Simulation summary

Within PBEsol, scandium bismuth oxide (ScBiO4) (I-4, No. 82) is found to have an E_form of -1.65 eV/atom.